SrMgPd₂Ge₂ (space group P3̄m1); r2SCAN meta-GGA; colour CIELAB (L*) 83; colour CIELAB (a*) -4; colour CIELAB (b*) 39; colour CIELAB (C*) 39
HfPt5 (space group Cmmm); r2SCAN meta-GGA; colour CIELAB (L*) 80; colour CIELAB (a*) -1; colour CIELAB (b*) 0.00; colour CIELAB (C*) 1
CaNi2As2 (space group P-3m1); r2SCAN meta-GGA; colour CIELAB (L*) 79; colour CIELAB (a*) -4; colour CIELAB (b*) 22; colour CIELAB (C*) 22
Fe3Pt (space group Fm-3m); r2SCAN meta-GGA; colour CIELAB (L*) 82; colour CIELAB (a*) 1; colour CIELAB (b*) 2; colour CIELAB (C*) 2
CuAu6In (space group Amm2); r2SCAN meta-GGA; colour CIELAB (L*) 84; colour CIELAB (a*) 4; colour CIELAB (b*) 10; colour CIELAB (C*) 10
Ba2Pd6GeTe (space group C2/m); r2SCAN meta-GGA; colour CIELAB (L*) 75; colour CIELAB (a*) -1; colour CIELAB (b*) 1; colour CIELAB (C*) 2
Ba3Nb2S7 (space group I4/mmm); r2SCAN+rVV10; colour CIELAB (L*) 59; colour CIELAB (a*) -3; colour CIELAB (b*) -11; colour CIELAB (C*) 11
Zr₄FeRh (space group I422); r2SCAN meta-GGA; colour CIELAB (L*) 81; colour CIELAB (a*) 1; colour CIELAB (b*) 5; colour CIELAB (C*) 5